HSE06-D3//r²SCAN+rVV10 gives NH₃ precursor or reactant on a fluorinated monoclinic HfO₂(-111) surface with 18.3 fluorine atoms per nm² (adsorbed without dissociation, 0.76/nm²) (remark: not checked against measurements; the surface is metastable, as it has a lower form; a bond of the surface opens) an adsorption energy, defined as E(adsorbate/surface) − E(surface) − E(free adsorbate) of -1.43 eV. rev-vdW-DF2 predicts that Al(iPr-amd)Cl₂ on the Al/Co-terminated CoAl(110) surface (iPr-amd: N,N'-diisopropylacetamidinate) (remark: this method missed its lab check; the program warned about an electronic state) has an energy of adsorption (negative = exothermic) of -1.62 eV and a formation energy E_f with respect to solid aluminum and gaseous CH₄, NH₃, HCl and H₂ of 1.40 eV. rev-vdW-DF2 predicts that Br adatom on Mo(111) (remark: this method missed its lab check) has an energy of adsorption (negative = exothermic) of -4.07 eV and a formation energy with HBr(g) and H₂(g) as reference states of -2.39 eV. RPBE//rev-vdW-DF2 predicts that NH₃ on the (111) surface of iridium precovered with 7.8 fluorine atoms per nm² (A = 1.03 nm²) (remark: the same calculation in rev-vdW-DF2 missed its lab check on clean surfaces) has an energy of adsorption (negative = exothermic) of -1.98 eV and a shift in adsorption energy vs. the clean surface (positive if weaker) of -1.24 eV. rev-vdW-DF2//r²SCAN+rVV10 gives InBr₃ adsorbate on a hydroxylated α-Al₂O₃(0001) surface with a bridging OH coverage of 15.3 per nm² (adsorbed without dissociation, 0.73/nm²) (remark: not checked against measurements; counts from the monomer, though the vapour can be largely dimers) an adsorption energy, defined as E(adsorbate/surface) − E(surface) − E(free adsorbate) of -2.08 eV. optB88-vdW//rev-vdW-DF2 predicts that Ni(CO)4 adsorbed on Ni/Si-terminated NiSi(111) precovered with 2.6 H per nm² (1.16 nm² cell) (remark: the same calculation in rev-vdW-DF2 missed its lab check on clean surfaces; an adsorbed state may be short-lived) has an energy of adsorption (negative = exothermic) of -0.83 eV and a shift in adsorption energy vs. the clean surface (positive if weaker) of 0.26 eV. RPA@PBEsol//r²SCAN+rVV10 predicts that H₂S adsorbed on the hydroxylated (110) surface of rutile SnO₂ carrying 4.7 terminal and 4.7 bridging OH per nm² (adsorbed without dissociation, 0.78/nm²) (remark: not checked against measurements; depends on the slab's thickness) has an adsorption energy, defined as E(adsorbate/surface) − E(surface) − E(free adsorbate) of -0.22 eV. r²SCAN+rVV10 predicts that SiHMe3 adsorbed on bare NiAl(110) (adsorbed without dissociation, 1.08/nm²) (remark: this method missed its lab check) has an adsorption energy, defined as E(adsorbate/surface) − E(surface) − E(free adsorbate) of -0.56 eV. RPA@PBEsol//r²SCAN+rVV10 gives AlCl₃ adsorbed on the α-quartz SiO₂(0001) surface bearing 9.7 F atoms per nm² (adsorbed without dissociation, 0.70/nm²) (remark: not checked against measurements; counts from the monomer, though the vapour can be largely dimers) an adsorption energy, defined as E(adsorbate/surface) − E(surface) − E(free adsorbate) of -0.49 eV. ωB97M-V//r²SCAN+rVV10 predicts that atomic O adsorbed on β-Si₃N₄(0001) with 6.0 OH and 6.0 NH per nm² (0.67 adsorbates per nm²) (remark: not checked against measurements; the surface is metastable, as it has a lower form; a bond of the surface opens) has an adsorption energy, defined as E(adsorbate/surface) − E(surface) − E(free adsorbate) of -2.38 eV and an energy of adsorption from half an isolated O₂ molecule of 0.29 eV. r²SCAN+rVV10 predicts that benzotriazole adsorbed on amorphous Si2N2O with 1.7 NH2, 3.4 OH and 3.4 NH per nm² (adsorbed without dissociation, 0.85/nm²) (remark: not checked against measurements; one small patch, and a learned potential made the glass; the surface is metastable, as it has a lower form) has an adsorption energy, defined as E(adsorbate/surface) − E(surface) − E(free adsorbate) of -1.09 eV. rev-vdW-DF2//r²SCAN+rVV10 predicts that H₂S on AlN(10-10) where each outermost Al holds one OH and each outermost N holds one H (adsorbed without dissociation, 1.08/nm²) (remark: not checked against measurements; the surface is metastable, as it has a lower form) has an adsorption energy, defined as E(adsorbate/surface) − E(surface) − E(free adsorbate) of -0.33 eV. r²SCAN+rVV10//rev-vdW-DF2 gives SiBr2I2 adsorbed on Si-terminated hexagonal MoSi2(10-11) (remark: the same calculation in rev-vdW-DF2 missed its lab check) an energy of adsorption (negative = exothermic) of -0.69 eV and a ΔE_f [HBr(g)/SiH₄(g)/HI(g)/H₂(g) reference] of -3.62 eV. rev-vdW-DF2 gives PF₃ adsorbed on the Al/Ir-terminated IrAl(110) surface (remark: this method missed its lab check) an energy of adsorption (negative = exothermic) of -1.98 eV and an E_form (ref. HF(g), PH₃(g), H₂(g)) of -3.38 eV. ωB97M-V//r²SCAN+rVV10 predicts that Si(OEt)4 adsorbed on fluorinated monoclinic ZrO2(-111), with 18.0 F per nm² (adsorbed without dissociation, 0.75/nm²) (remark: not checked against measurements; the surface is metastable, as it has a lower form; a bond of the surface opens) has an adsorption energy, defined as E(adsorbate/surface) − E(surface) − E(free adsorbate) of -1.69 eV. r²SCAN+rVV10 predicts that SiHMe3 adsorbed on bare MgO(100) (adsorbed without dissociation, 0.71/nm²) (remark: not checked against measurements) has an adsorption energy, defined as E(adsorbate/surface) − E(surface) − E(free adsorbate) of -0.48 eV. ωB97M-V//r²SCAN+rVV10 gives CF₂/Si(100)-p(2×2), clean surface with buckled dimers (adsorbed without dissociation, 0.85/nm²) (remark: the same calculation in r2SCAN+rVV10 missed its lab check) an adsorption energy, defined as E(adsorbate/surface) − E(surface) − E(free adsorbate) of -2.34 eV. RPBE//rev-vdW-DF2 gives CH₃OH adsorbed on the Ru(10-15) surface (remark: the same calculation in rev-vdW-DF2 missed its lab check) an energy of adsorption (negative = exothermic) of -0.41 eV and an E_form (ref. CH₄(g), H₂O(g), H₂(g)) of 0.88 eV. RPA+rSE@PBEsol//r²SCAN+rVV10 predicts that adsorbed NH₃ on clean anatase-TiO₂(101) (adsorbed without dissociation, 0.86/nm²) (remark: this method missed its lab check) has an adsorption energy, defined as E(adsorbate/surface) − E(surface) − E(free adsorbate) of -1.40 eV. rev-vdW-DF2 predicts that CH₃CH(CH₃)OH adsorbed on Rh(111) already carrying 3.0 PF₃ adsorbates per square nanometre (A = 1.01 nm²) (remark: this method missed its lab check on clean surfaces) has an energy of adsorption (negative = exothermic) of -0.99 eV and a shift in adsorption energy vs. the clean surface (positive if weaker) of -0.17 eV. r²SCAN+rVV10//rev-vdW-DF2 gives atomic Cl adsorbed on Si-terminated CoSi2(111) precovered with 16.1 Si per nm² (A = 1.12 nm²) (remark: the same calculation in rev-vdW-DF2 missed its lab check on clean surfaces) an energy of adsorption (negative = exothermic) of -3.67 eV and a shift in adsorption energy vs. the clean surface (positive if weaker) of -0.30 eV. RPBE//rev-vdW-DF2 predicts that CH₃NC(CH₃)NCH₂ adsorbed on the Co(0001) surface (remark: the same calculation in rev-vdW-DF2 missed its lab check) has an energy of adsorption (negative = exothermic) of -0.88 eV and an E_form (ref. CH₄(g), NH₃(g), H₂(g)) of 5.90 eV. rev-vdW-DF2 gives SiH2(NMe2)2 adsorbed on bare Cu(111) (coverage 1.14 per nm², intact) (remark: the same calculation in r2SCAN+rVV10 missed its lab check) an adsorption energy, defined as E(adsorbate/surface) − E(surface) − E(free adsorbate) of -1.10 eV. rev-vdW-DF2//r²SCAN+rVV10 gives adsorbed H₂S on an unsupported WS₂ monolayer (adsorbed without dissociation, 0.72/nm²) (remark: not checked against measurements) an adsorption energy, defined as E(adsorbate/surface) − E(surface) − E(free adsorbate) of -0.17 eV. vdW-DF2 gives benzotriazole adsorbed on bare RuAl(110) (adsorbed without dissociation, 1.00/nm²) (remark: the same calculation in r2SCAN+rVV10 missed its lab check) an adsorption energy, defined as E(adsorbate/surface) − E(surface) − E(free adsorbate) of -1.38 eV. RPBE-D3//r²SCAN+rVV10 gives TaCl₅ adsorbed on freestanding monolayer h-BN (adsorbed without dissociation, 0.74/nm²) (remark: not checked against measurements) an adsorption energy, defined as E(adsorbate/surface) − E(surface) − E(free adsorbate) of -0.44 eV. r²SCAN+rVV10//rev-vdW-DF2 gives HI adsorbed on the Al-terminated (110) surface of γ-TiAl (remark: the same calculation in rev-vdW-DF2 missed its lab check; the slab's lower magnetic state isn't used) an energy of adsorption (negative = exothermic) of -0.27 eV. vdW-DF2 gives NEt3 adsorbed on TiN(111), with a full layer of NH in the places of the next N (adsorbed without dissociation, 1.08/nm²) (remark: not checked against measurements; an idealized termination) an adsorption energy, defined as E(adsorbate/surface) − E(surface) − E(free adsorbate) of -0.51 eV. r²SCAN+rVV10 gives AlMe3 adsorbed on Ge(100)-(2×1), with one H on each dimer atom (coverage 0.78 per nm², intact) (remark: not checked against measurements; counts from the monomer, though the vapour can be largely dimers) an adsorption energy, defined as E(adsorbate/surface) − E(surface) − E(free adsorbate) of -0.58 eV. RPBE//rev-vdW-DF2 predicts that MoOI₄ on the Si-terminated (110) surface of Mo₃Si (remark: the same calculation in rev-vdW-DF2 missed its lab check) has an energy of adsorption (negative = exothermic) of -2.20 eV and a reaction energy to form it from solid molybdenum and gaseous HI, H₂O and H₂ of -3.10 eV. RPBE//rev-vdW-DF2 gives the CH₃ adsorbate on the Al termination of θ-CuAl₂(001) with an existing oxygen adlayer of 10.9 atoms nm⁻² (A = 1.46 nm²) (remark: the same calculation in rev-vdW-DF2 missed its lab check on clean surfaces; the surface itself rearranges; an adsorbed state may be short-lived; the layer has a lower arrangement that the search missed; may include a further rebuilding of the surface) an energy of adsorption (negative = exothermic) of -2.22 eV and a shift in adsorption energy vs. the clean surface (positive if weaker) of -0.27 eV. optB88-vdW//rev-vdW-DF2 predicts that H₂(ads) on the mixed Si–Ti termination of C54-TiSi₂(131) (unit cell edges a < b < c) (remark: the same calculation in rev-vdW-DF2 missed its lab check) has an energy of adsorption (negative = exothermic) of -0.38 eV.